Calculated properties

Calculations on P out-diffusion at the Mo/Si-terminated tetragonal MoSi2(110) surface (1.9 P atoms/nm², from the most stable site 2.15–4.3 Å below the surface to the most stable surface site) with rev-vdW-DF2 (remark: not checked against measurements; metastable, as a structure with a displaced host atom lies over 1 eV lower; a lower route may have been missed; the saddle leads to a state with a displaced host atom; not the effective barrier, as the route passes a lower minimum that would trap the atom) yield a saddle-point energy relative to the initial site, ZPE not included of 0.15 eV. Calculations on outward diffusion of O at the Co/Si-terminated CoSi2(110) surface (the most weakly bound atom of an adsorbed layer of 9.9 O atoms/nm² (8 per cell), with the others left on the surface, from its most stable site up to 2.15 Å deep to that on the surface) with RPBE on rescaled rev-vdW-DF2 geometries (remark: not checked against measurements; metastable, as a structure with a displaced host atom lies lower; a lower minimum on the inner side makes the barrier from there higher; the saddle leads to a state with a displaced host atom; not the effective barrier, as the route passes a lower minimum that would trap the atom) yield a saddle-point energy relative to the initial site, ZPE not included of 0.89 eV. With rev-vdW-DF2, we obtain for outward transport of fluorine atoms at the Al3Ti (110) facet terminated by aluminum (weakest-bound F_ads of 4 per cell (5.7 atoms nm⁻²), starting 2.15–5 Å below the surface and ending in the first 2.15 Å below it, both at minimum-energy sites, coadsorbates staying on the surface) (remark: not checked against measurements; not the effective barrier, as the route passes a lower minimum that would trap the atom) a saddle-point energy relative to the initial site, ZPE not included of 0.11 eV. With r2SCAN+rVV10 on rescaled rev-vdW-DF2 geometries, we obtain for upward diffusion of subsurface fluorine at the Ni/Si-terminated (010) facet of NiSi (b shortest, c longest axis, 1.7 F atoms/nm², from the most stable site 2.15–4.3 Å below the surface to the most stable one up to 2.15 Å below) (remark: not checked against measurements; a lower route may have been missed; the saddle leads to a state with a displaced host atom; not the effective barrier, as the route passes a lower minimum that would trap the atom) a saddle-point energy relative to the initial site, ZPE not included of 0.16 eV. With BEEF-vdW on rescaled rev-vdW-DF2 geometries, we obtain for outward O diffusion at Ir(111) (weakest-bound O_ads of 3 per cell (5.2 atoms nm⁻²), starting 2.15–4.3 Å below the surface and ending in the first 2.15 Å below it, both at minimum-energy sites, coadsorbates staying on the surface) (remark: not checked against measurements; not the effective barrier, as the route passes a lower minimum that would trap the atom) a saddle-point energy relative to the initial site, ZPE not included of 1.74 eV. Calculations on out-diffusion of P toward the Ni-terminated δ-Ni2Si(100) surface (axis order b < a < c, 1.9 nm⁻² of P, most stable site (depth ≤ 2.15 Å) to most stable surface site) with rev-vdW-DF2 (remark: not checked against measurements; a host atom moved far off its site; the highest saddle may be that of a move along the surface; the saddle leads to a state with a displaced host atom; not the effective barrier, as the route passes a lower minimum that would trap the atom) yield a saddle-point energy relative to the initial site, ZPE not included of 0.48 eV. With RPBE on rescaled rev-vdW-DF2 geometries, we obtain for O penetration into stepped Rh(211) (1.4 O atoms/nm², from the lowest-energy site within 2.15 Å below the surface to the lowest-energy site at a depth of 2.15–4.3 Å) (remark: not checked against measurements; not the effective barrier, as the route passes a lower minimum that would trap the atom) a saddle-point energy relative to the initial site, ZPE not included of 2.06 eV. With rev-vdW-DF2, we obtain for outward transport of sulfur atoms at the NbSi2 (10-12) facet terminated by silicon (1.0 S atoms/nm², from the lowest-energy site at a depth of 2.15–4.3 Å to the lowest-energy site within 2.15 Å below the surface) (remark: not checked against measurements; metastable, as a structure with a displaced host atom lies over 1 eV lower; the saddle leads to a state with a displaced host atom; not the effective barrier, as the route passes a lower minimum that would trap the atom) a saddle-point energy relative to the initial site, ZPE not included of 0.10 eV. With RPBE on rescaled rev-vdW-DF2 geometries, we obtain for outward diffusion of Si at the Cu(100) surface (1.7 Si atoms/nm², from its most stable site 2.15 to 4.3 Å deep to that on the surface) (remark: not checked against measurements; metastable, as a structure with a displaced host atom lies over 1 eV lower; a whole plane shifted sideways, so it may depend on the slab's size; the saddle leads to a state with a displaced host atom; not the effective barrier, as the route passes a lower minimum that would trap the atom) a saddle-point energy relative to the initial site, ZPE not included of 0.06 eV.